Simulation summary

reaction Al(N(CH3)2)3* → Al(N(CH3)2)2* + N(CH3)2* on Al-terminated θ-CuAl2(001) precovered with 2.2 dmap per nm², 1.83 nm² cell, dmap: 1-dimethylamino-2-propoxide | harmonic transition-state theory on RPBE//rev-vdW-DF2 (remark: the surface itself rearranges; the layer rearranges into a higher form than its reference, and a lower one may exist; any barrier to entering the layer is left out; may be too fast, as any rise to the separated fragments isn't counted) | log₁₀ of the reaction probability per gas-surface collision at 300 °C, without blocking by the layer -29.9
GaP (gallium phosphide), P_Ga, spin state with total moment 0 μB for defect charge 0 and 1 μB for defect charge -1 | DFT (r2SCAN) (remark: such barriers missed their lab check, and real ones can be far lower) | electron capture barrier Eb (classical, CCD, initial charge state q = 0) 0.00 eV | ΔEb for e⁻ capture (Marcus), initial charge state 0 0.00 eV
gaseous Ru(EtCp)Me, name: (ethylcyclopentadienyl)(methyl)ruthenium | binary-encounter-Bethe (BEB) theory on G0W0 levels//ωB97X-D3(BJ) (remark: not checked against measurements) | maximum of the total ionization cross section σ_ion(E) for electron collisions 29.6 Å² | electron energy at which the ionization cross section peaks 70 eV
amorphous indium gallium zinc oxide with an atomic ratio of In:Ga:Zn = 1:3:6, O atom (neighbours Zn at 1.96 Å (which has 3 O), Zn at 2.05 Å (4 O), In at 2.19 Å (5 O), In at 2.26 Å (5 O); 2.94 Å from the defect) at an O vacancy holding one H (charge 0; as H on metal; the missing O was bonded to 1 Ga and 3 Zn; nearest metals Zn at 1.5 Å, Zn at 1.9 Å, Zn at 2.3 Å, Ga at 2.5 Å and In at 3.6 Å) | HSE06 on r2SCAN geometries (remark: not checked against measurements; a learned potential made the glass; it may ionize in a larger cell; this form is never the stable one in HSE06) | ¹⁷O isotropic hyperfine coupling constant -45.4 MHz | ¹⁷O hyperfine principal value (smallest in magnitude) -37.4 MHz | ¹⁷O hyperfine principal value (intermediate in magnitude) -37.8 MHz | ¹⁷O hyperfine coupling Azz (largest-magnitude principal value) -61.0 MHz
amorphous Al2O3 on an amorphous InGa3Zn2O8 substrate, model's only O atom bonded to two Al and two Ga in the amorphous Al2O3 in a stack | PBEsol on HSE06 geometries (remark: atoms' shifts narrowly missed their lab check; one small model of the interface) | initial-state O 1s core-level shift relative to the mean line inside amorphous Al2O3 1.34 eV
4H polytype SiC(11-20), adsorbed S coverage 14.9 nm⁻² on the initially clean surface, surface unit cell of 1.07 nm² | HSE06//r2SCAN+rVV10 (remark: a rebuilt layer, which a real surface needn't reach; r2SCAN+rVV10 missed its lab check on level shifts) | E_vac(modified) − E_vac(unmodified), each relative to the potential deep in the slab 0.53 eV
SiBrI2 on Si-terminated ZrSi2(021) (cell axes c < a < b) | rev-vdW-DF2 (remark: some starts fell apart, so it may be short-lived) | adsorbate net charge from Bader charge analysis -0.43 e | work function change upon adsorption at one adsorbate per 0.92 nm² -0.44 eV | top harmonic vibrational frequency of the adsorbed species 431 cm^-1
interstitial O near the interface of HfO2 on GaN(0001), 0.5 Å into the GaN from interface 1, the Ga face, (0001), of GaN against HfO2, bonded to 4 Ga at charge +1, bonded to 1 Ga + 1 Hf + 1 N at charge 0 | hybrid DFT (HSE06) (remark: one site in one model; the defect moves or rebonds away from this site; its depth differs with its charge; this method missed its lab check) | isotropic N-14 hyperfine coupling constant of the atom with the largest spin density, charge state +1 33.0 MHz
pristine (111) facet of Ir, ordered monolayer of the carboxylic acid C9H18O2 (R-COOH → RCOO* + ½ H2, R = octyl), 5.24 molecules per square nanometre, with 1 in the computational cell | rev-vdW-DF2 (remark: this kind of calculation missed its lab check) | SAM thickness (uncoated surface's top atom to molecules' top atom, H atoms excluded) 12.1 Å
H-terminated Si(111) (one H per surface Si atom), band of the skeletal bend at Mo bonded to Cl, two O and Si (mixed with the motion of the slab's own bonds; one mode per cell) at the reacting site after the step Si-H* + MoO2Cl2 → Si-MoO2Cl* + HCl, 1.2 nm² supercell | r2SCAN+rVV10 (remark: the product may have lower forms; less sure, as it couples to atoms that were held) | harmonic normal-mode frequency 321 cm^-1 | harmonic freq. (deuterated, H → D) 321 cm^-1
tetragonal ZrO2:Ba,Ta (P42/nmc, 6.25% Ba and 12.5% Ta relative to all cations), stress-free, Zr26Ta4Ba2O64 SQS supercell, one configuration | DFT (PBEsol) (remark: the same calculation in r2SCAN+rVV10 missed its lab check; the tetragonal cell is distorted, and is tetragonal only on average) | ⟨ε^S⟩, static relative permittivity 33.3 | lowest principal static dielectric constant at constant strain 31.4 | intermediate principal value of the clamped static dielectric tensor 32.7 | largest principal static relative permittivity ε^S 35.8
SiH2I2 adsorbed on fluorinated anatase TiO2(101), with 5.2 terminal F and 5.2 bridging F per nm², coverage 0.86 per nm², intact | r2SCAN+rVV10 (remark: at best metastable, as a reacted form is lower in r2SCAN+rVV10) | shortest nonbonded I···Ti distance between adsorbate I and surface Ti 4.45 Å | largest change in iodine-silicon bond length on adsorption 0.005 Å | largest change in silicon-hydrogen bond length on adsorption 0.001 Å